| formula | space group | method | remark | B0 [GPa] |
|---|---|---|---|---|
| Ag3Fe | Pm-3m, no. 221 | EAM (force field) | not the ground state | 132 |